At the HSE06-D3(BJ)//r2SCAN+rVV10 with a CCSD(T) cluster correction level, the etch step (*CH2)2(*O)SiF + HF(g) + NH3(g) → (*CH2)2SiF2 + *OH + NH3(g) (HF breaking the Si-O back bond, with NH3 as the proton's relay; CH2 in place of two of the site's O neighbours) on low-cristobalite SiO$_2$(101) carrying 4.9 single silanol (≡Si–OH) sites per nm² (cell area 1.63 nm²) (remark: r2SCAN+rVV10 missed its lab check on barriers) shows an activation barrier (from the adsorbed state) of 1.62 eV, a transition-state energy (relative to the separated reactants) of 0.29 eV and a reverse barrier (from the adsorbed products) of 0.63 eV.